DFT results

The (100) face of InNb<sub>5</sub>Ta<sub>4</sub> in P4/mmm (terminated by 5 Nb over Ta<sub>4</sub>In) was studied in r2SCAN, where its electron work function equals 3.77 eV. Within HSE06, a vacant Ge site next to a substitutional F impurity at the O site in quartz-type germanium dioxide (remark: F_O–v_Ge(+1) can rearrange into a lower defect; F_O–v_Ge can rearrange into a lower defect; v_Ge can rearrange into a lower defect) is found to have a complex binding energy (E<sub>F</sub> = E<sub>v</sub> + E<sub>g</sub>/2, isolated defects minus complex) of 2.41 eV. Cl on S's site in AlPS4 in P-42c was studied in HSE06, where its (+1/0) thermodynamic transition level above the valence band edge equals 1.20 eV, its (+1/0) thermodynamic transition level below the conduction band edge equals 2.52 eV, its (0/-1) thermodynamic transition level above the valence band edge equals 1.96 eV and its (0/-1) thermodynamic transition level below the conduction band edge equals 1.77 eV. The (110) face of InZn<sub>2</sub>AgTe<sub>4</sub> in I-42m (terminated by Zn<sub>2</sub>Te<sub>2</sub> over AgInTe<sub>2</sub>, from the bulk band edges) was studied in HSE06, where its VBM depth below vacuum equals 5.62 eV. Within r2SCAN+rVV10 with HSE06 band edges, Ag vacancy in CaLaAgTe3 in P21/m (in the growth that favours it most) is found to have a formation energy for E<sub>F</sub> in the middle of the band gap of 0.52 eV. A neutral vacant In site in In<sub>11</sub>Sr<sub>3</sub> in Immm (4h site at (0, 0.2, 0.5), In-rich conditions) was studied in r2SCAN, where its unrelaxed E<sub>form</sub> equals 0.60 eV. Interstitial Y in SrY2O4 in Fd-3m was studied in r2SCAN with HSE06 band edges (remark: further charges may be stable), where its number of unpaired electrons in the +3 charge state equals 0.00, its number of unpaired electrons in the +2 charge state equals 1 and its number of unpaired electrons in the +1 charge state equals 0.00. Within r2SCAN with HSE06 band edges, a Ga-on-Mg antisite in GaMgF<sub>5</sub> in C222<sub>1</sub> (remark: further charges may be stable) is found to have a zero-phonon energy for hole capture at a centre of charge -1 of 6.85 eV, a d<sub>FC</sub> (hole capture, initial charge state -1) of 1.80 eV, a mean phonon energy ħω for hole capture at q = -1 of 53 meV, a Huang–Rhys factor S (lower bound, hole capture, q = -1) of 34.0, a ΔE<sub>b</sub> (classical, nonradiative hole capture, q = -1) of 3.53 eV and an emission maximum assuming radiative hole capture by a center of charge -1 of 5.04 eV. A vacant Te site in Cd<sub>4</sub>MgTe<sub>5</sub> in I-4m2 (Wyckoff position 2c at (0, 0.5, 0.25), growth conditions giving the defect its lowest formation energy) was studied in r2SCAN+rVV10 with HSE06 band edges (remark: further charges may be stable), where its formation energy for E<sub>F</sub> in the middle of the band gap equals 1.84 eV. A substitutional Si impurity at the As site in SrAs<sub>2</sub>O<sub>6</sub> in P-31m (at the chemical potential limit most favorable to the defect) was studied in r2SCAN with HSE06 band edges, where its formation energy (charge 0, Fermi level at VBM) equals 2.16 eV and its formation energy (charge -1, Fermi level at VBM) equals 4.08 eV. F on O's site in B-Ta2O5 in C2/c (site 8f at 0.11 0.45 0.97) was studied in r2SCAN with HSE06 band edges (remark: further charges may be stable), where its (+1/0) thermodynamic transition level above the valence band edge equals 4.21 eV and its (+1/0) thermodynamic transition level below the conduction band edge equals 0.48 eV. A substitutional Tm impurity at the Sr site in Sc<sub>2</sub>SrF<sub>8</sub> in C2/m (at the chemical potential limit most favorable to the defect) was studied in r2SCAN with HSE06 band edges (remark: further charges may be stable), where its formation energy (charge +1, Fermi level at VBM) equals -5.56 eV and its formation energy (charge 0, Fermi level at VBM) equals 1.69 eV. A substitutional Zr impurity at the Al site next to a substitutional C impurity at the N site in wurtzite aluminum nitride was studied in HSE06, where its metastable (+3/+2) thermodynamic transition level above the valence band edge equals 0.26 eV and its metastable (+3/+2) thermodynamic transition level below the conduction band edge equals 5.34 eV. H in an interstitial position in Ge<sub>3</sub>Sb<sub>2</sub>O<sub>9</sub> in P6<sub>3</sub>/m was studied in DD-RSH-CAM, where its (+1/-1) thermodynamic transition level above the valence band edge equals 3.86 eV and its (+1/-1) thermodynamic transition level below the conduction band edge equals 1.99 eV. Within r2SCAN+rVV10, a random alloy of As<sub>2</sub>Te<sub>1.5</sub>Se<sub>1.5</sub> in C2/m is found to have an E<sub>form</sub> of -0.06 eV atom⁻¹. The (101) surface of Zr5Si4 in P41212 (ending in 2 Si over Zr) was studied in r2SCAN, where its electron work function equals 4.37 eV. Within HSE06, a substitutional Sr impurity at the Hf site next to a substitutional Sc impurity at the Hf site in HZO (HfZrO<sub>4</sub>) in Pc (ordered alloy structure) (remark: the host may rearrange around Sc_Hf–Sr_Hf(+1); the host may rearrange around Sr_Hf(+1)) is found to have a complex binding energy (Sc<sub>Hf</sub><sup>0</sup> + Sr<sub>Hf</sub><sup>+1</sup> -> (Sc<sub>Hf</sub>–Sr<sub>Hf</sub>)<sup>+1</sup>, isolated defects minus complex) of 0.68 eV. W on Hf's site next to Zr on Hf's site in monoclinic HfO2 in P21/c was studied in r2SCAN, where its complex binding energy (W<sub>Hf</sub><sup>+2</sup> + Zr<sub>Hf</sub><sup>0</sup> -> (W<sub>Hf</sub>–Zr<sub>Hf</sub>)<sup>+2</sup>, isolated defects minus complex) equals 0.02 eV, its complex binding energy (W<sub>Hf</sub><sup>+1</sup> + Zr<sub>Hf</sub><sup>0</sup> -> (W<sub>Hf</sub>–Zr<sub>Hf</sub>)<sup>+1</sup>, isolated defects minus complex) equals 0.01 eV, its complex binding energy (W<sub>Hf</sub><sup>0</sup> + Zr<sub>Hf</sub><sup>0</sup> -> (W<sub>Hf</sub>–Zr<sub>Hf</sub>)<sup>0</sup>, isolated defects minus complex) equals 0.01 eV and its complex binding energy (W<sub>Hf</sub><sup>-1</sup> + Zr<sub>Hf</sub><sup>0</sup> -> (W<sub>Hf</sub>–Zr<sub>Hf</sub>)<sup>-1</sup>, isolated defects minus complex) equals -0.17 eV. Within r2SCAN, a dilute Cu solute in Ca5Zn3 in I4/mcm (remark: it replaces Zn) is found to have an enthalpy of solution at saturation of 0.04 eV and a solute relaxation volume of -6.6 Å³ per solute atom. Within r2SCAN, a neutral vacant Cu site in Cu<sub>3</sub>Ni in I4/mmm (4d position, fractional coordinates 0, 0.5, 0.25, Cu-rich chemical potential) is found to have a formation enthalpy of 1.44 eV. A neutral vacant Hf site in Cu<sub>4</sub>Hf<sub>3</sub>Ge<sub>2</sub> in P-62m (under hafnium-rich conditions) was studied in r2SCAN, where its formation enthalpy equals 2.74 eV. Bi<sub>3</sub>TeSe<sub>6</sub> in P2<sub>1</sub>/m was studied in r2SCAN+rVV10, where its interlayer distance in the bulk crystal equals 11.45 Å and its minimum interlayer atom–atom distance equals 3.39 Å. europium oxybromide (EuOBr) in P4/nmm was studied in r2SCAN+rVV10, where its NN Eu–O separation equals 2.29 Å and its NN Eu–Br separation equals 3.18 Å. Within r2SCAN+rVV10 with HSE06 band edges, a Mg-on-Sr antisite in Bi<sub>2</sub>Mg<sub>2</sub>Sr in P-3m1 (at the chemical potential limit most favorable to the defect) is found to have a formation energy (charge 0, Fermi level at VBM) of 0.30 eV. Within r2SCAN, the (10-1) face of Ni<sub>4</sub>GeSi<sub>3</sub> in Pm (terminated by half a plane of Si over Si and Ni) is found to have an electron work function of 4.86 eV. Within r2SCAN, the (103) face of V<sub>7</sub>O<sub>13</sub> in P-1 (terminated by half a plane of O over half a plane of O and O) is found to have an electron work function of 5.13 eV. The (11-20) face of Mg<sub>6</sub>YLa<sub>2</sub> in P6/mmm (terminated by 3 Mg over La<sub>2</sub>Y) was studied in r2SCAN, where its displacement of surface magnesium atoms away from the middle of the slab equals -0.01 Å. Within r2SCAN, O diffusing interstitially in zinc-blende ZnS (charge state 0) (remark: this method missed its lab check) is found to have a migration energy for three-dimensional diffusion of 1.45 eV. Within r2SCAN, F on O's site next to a vacancy of Hf in HfSiO4 in I41/amd is found to have an E(d = 4.04 Å) − E(nearest pair) for q = -3 (lowest found) of 1.51 eV, an E(d = 4.24 Å) − E(nearest pair) for q = -3 (lowest found) of 1.10 eV, an E(d = 4.35 Å) − E(nearest pair) for q = -3 (lowest found) of 1.28 eV, an E(d = 4.53 Å) − E(nearest pair) for q = -3 (lowest found) of 1.13 eV and an E(d = 4.89 Å) − E(nearest pair) for q = -3 (lowest found) of 1.25 eV. A neutral vacant Cu site in AlCu<sub>7</sub> in Fm-3m (lattice site 4a (0 0 0), μ_Cu at the Cu-rich limit) was studied in r2SCAN, where its formation enthalpy equals 1.03 eV. Within r2SCAN, the (101) face of CuCo<sub>2</sub>Y<sub>2</sub> in Immm (terminated by half a plane of Cu over Y) is found to have a m<sub>loc</sub> of the uppermost Co sites of 1.52 μ_B. Within r2SCAN+rVV10 with HSE06 band edges, a Te-on-Mg antisite in magnesium telluromolybdate (MgMoTeO<sub>6</sub>) in P2<sub>1</sub>2<sub>1</sub>2 (at the chemical potential limit most favorable to the defect) (remark: further charges may be stable) is found to have a formation energy for E<sub>F</sub> in the middle of the band gap of 0.89 eV.